## PtI₂ (platinous iodide) [#148]
AMSET without the carriers' screening of phonons (r2SCAN's bands fitted to HSE06's, with spin-orbit coupling) results
AMSET-calculated mobility at 900 K for an electron concentration of 10¹⁹ cm⁻³: 3 cm²/(V s)